Calculated properties

r2SCAN+rVV10 gives orthorhombic TiGe$_2$(010) on top of tetragonal BaHCl(001) a shortest distance across of 2.61 Å and an interface dipole of 0.76 eV. r²SCAN gives the Ti$_5$Si$_3$/Si(001) interface an interface energy of 1.03 J/m². r2SCAN+rVV10 with HSE06 band edges gives a WTe$_2$/WS$_2$ van der Waals heterostructure an electron barrier from the lower sheet into the upper of 0.187 eV. r2SCAN+rVV10 with HSE06 band edges gives Pm-3m NbIr3(110) on Fm-3m Mg2Ge(110) (remark: this method failed a lab check: a barrier's change between two metals on one substrate) an electron barrier of 0.28 eV and a hole barrier of 0.14 eV. r2SCAN+rVV10 gives I4/mmm NbGa3(112) on P4/mmm Ca3BN3(110) (remark: this method failed a lab check: work of separation) a work of separation of 1.18 J/m². r2SCAN+rVV10 gives TiSi$_2$(111) (Fddd) on top of orthorhombic BaNb$_2$O$_6$(001) a shortest distance across of 1.63 Å and an interface dipole of 0.61 eV. r2SCAN with HSE06 band edges predicts that the Zr$_2$Ga/H-terminated diamond(001) interface (remark: this method failed its lab check) has an electron barrier of 4.78 eV and a hole barrier of 0.52 eV. r2SCAN with HSE06 band edges predicts that crystalline Mo$_3$Nb deposited on a-HfO$_2$, with 4.5 interfacial O atoms per nm² (remark: a learned potential made the glass; doubtful) has a hole barrier of 3.763 eV. r2SCAN+rVV10 predicts that P21/m TaSe3(001) on P-4m2 Ga2AsP(100) [zincblende (110)] has a shortest distance across of 2.32 Å and an interface dipole of 1.07 eV. r2SCAN+rVV10 gives hexagonal Re(0001) on top of monoclinic ZnWO$_4$(010) (remark: this method failed a lab check: work of separation) a work of separation of 1.39 J/m². r2SCAN+rVV10 predicts that orthorhombic AlGaN$_2$(010) [wurtzite (10-10)] on top of tetragonal LaCuOSe(101) has a work of separation of 1.02 J/m², a shortest distance across of 1.86 Å and an interface dipole of 1.73 eV. r2SCAN+rVV10 predicts that Fd-3m YIr2(100) on I-4 ZnAl2Se4(100) (remark: this method failed a lab check: work of separation) has a work of separation of 2.02 J/m².